{"formula": "CdHgBi₂As₂", "sg": "Pm, #6", "xc": "HSE06", "V/N [Å³ per atom]": 28}